First-principles data

Task: estimate the r2SCANh result for Ca2LaInS4 (P2/m).
Answer: calculated band gap 0.51 eV

Task: estimate the EAM (force field) result for FeCo3Ni (P21/m).
Answer: shear modulus (Hill average) 58.02 GPa, Young's modulus (Hill average) 155.8 GPa, Poisson's ratio (Hill average) 0.343, longitudinal speed of sound in a polycrystal 5.293 km/s, transverse speed of sound in a polycrystal 2.587 km/s and elastic Debye temperature 387.2 K